Calculated properties

DFT (PBEsol) gives KAuSe2O8 (P-1) a refractive index at 193 nm of 2.089, an extinction coefficient at 193 nm of 0.342 and a long-wavelength refractive index (mean over directions) of 1.747. SevenNet-0 (machine-learned potential) gives CdSn3Se2Te2 (R3m) a formation energy of -0.4 eV per atom. MACE-MPA-0 (machine-learned potential) predicts that KAg3CdC6N6 (P312) (remark: doubtful: it relaxed to a cell whose proportions differ from the given one's by over 8%) has a volume of 22 Å³ per atom. HSE06+D3 gives C4H8N2O4 (C2/m) (at 6 GPa) a calculated smallest direct gap of 4.556 eV. DFT (PBEsol) predicts that LaFe7O12 (Im-3) has a calculated band gap of 0.0 eV. PET-OMat-S (machine-learned potential) predicts that CaTlSn4 (Immm) (remark: doubtful: it relaxed to a cell whose proportions differ from the given one's by over 8%; without LO-TO splitting) has a highest zone-center phonon frequency of 146 cm⁻¹. vdW-DF-C09 gives Ca2Sr2SiGe (P-4m2) (remark: doubtful) a hole mass (harmonic mean over directions) of 0.567 m_e. r²SCAN+D3(BJ) gives C6H6O7 (P212121) (at 1 GPa) a longest distance from O to its first shell of neighbours of 1.424 Å and a change in volume of -4.303 %. DFT (PBEsol) gives LaLuO3 (P3m1) (ε = +1.5% along [11-20], all other strain components zero) a calculated band gap of 4.0 eV. As measured, unstrained LaLuO3 (perovskite, Pnma) has an optical gap of 5.6 eV. PET-MAD-S 1.6 (machine-learned potential) predicts that V4WC4P (R-3m) (remark: without LO-TO splitting) has a highest zone-center phonon frequency of 707 cm⁻¹. r2SCAN meta-GGA gives Ni3Ag2PtCu9 (Cm) a density of states within about 0.4 eV of the Fermi level of 0.552 states/eV per atom, a spin polarisation near the Fermi level of -38.99 % and a largest spin moment on one atom of 0.542 μB. DFT (PBEsol) gives YCoNi3Sn6 (Cm) ((001)-plane biaxial strain: -1%) a calculated band gap of 0.0 eV. MACE-MPA-0 (machine-learned potential) predicts that ScTi3N4 (P63/mmc) (same cell size and shape as YTi3N4) has an elastic constant C44 of 111.8 GPa, a Poisson's ratio (Hill average) of 0.210, a longitudinal speed of sound in a polycrystal of 8.552 km/s, a transverse speed of sound in a polycrystal of 5.180 km/s and an elastic Debye temperature of 775.8 K. vdW-DF gives Ti2Nb4Mo8AlAg (C2/m) (+1.6% uniaxial deformation along [100]) a calculated band gap of 0.0 eV. vdW-DF3-opt1 gives Hf2AuAl (I4/mmm) a volume of 18 Å³ per atom. PET-OMat-S (machine-learned potential) gives ScC2 (C2/m) a formation energy of -0.3 eV per atom.